Calculated properties

Task: estimate the r2SCAN result for the (120) surface of orthorhombic niobium iron germanide (NbFeGe) in Amm2 (terminated by a half layer of Fe over Nb).
Answer: work function 3.75 eV

Task: estimate the r²SCAN+rVV10 result for the (101̄0) surface of hexagonal niobium telluride (Nb₃Te₄) in P6₃/m (terminated by Nb over Te).
Answer: work function 3.68 eV

Q: What does r2SCAN give for the (111) surface of Ti7SiN8 in Fm-3m (ending in N (out of 3 N) over N)?
A: The work function is 5.11 eV.

Task: estimate the r2SCAN result for the (011̄1) surface of trigonal barium scandium tantalum oxide (Ba₃Sc₂TaO₉) in P3̄m1 (terminated by Ba₃O₃ over Sc₂TaO₆).
Answer: work function 3.76 eV

Q: What does r2SCAN give for the (100) surface of tetragonal cobalt nickel silicide (CoNiSi₄) in P4/mmm (terminated by CoSi₂ over NiSi₂)?
A: The work function is 5.03 eV.

Task: estimate the r2SCAN result for the (011) surface of Pt4AlSi3 in Pm (ending in 2 Si over 2 Pt).
Answer: work function 4.90 eV

Q: What does r2SCAN give for a (0001)-oriented hexagonal intermetallic CaLa₅In₃ surface in P6̄2m (terminated by Ca over La₃In₃)?
A: The work function is 2.79 eV.

Task: estimate the r2SCAN result for the (100) surface of cubic vanadium germanide (V₇Ge) in Pm3̄ (terminated by V over 3 V).
Answer: work function 3.92 eV

Q: What does r2SCAN give for a (001)-oriented tetragonal intermetallic SrMg₂PtAu surface in I4mm (terminated by Sr over Pt)?
A: The work function is 2.45 eV.

Q: What does r2SCAN give for a (110)-oriented B20 AuBe surface (terminated by a half layer of Be over Be)?
A: The work function is 4.68 eV.

Task: estimate the r2SCAN result for the (10-10) surface of Y3PdPt2In3 in P-62m (ending in half a plane of YPdIn over In).
Answer: work function 3.84 eV

Task: estimate the r2SCAN result for a (111)-oriented cubic intermetallic V₆MnGa surface in Pm3̄ (terminated by Ga over 3 V).
Answer: work function 3.99 eV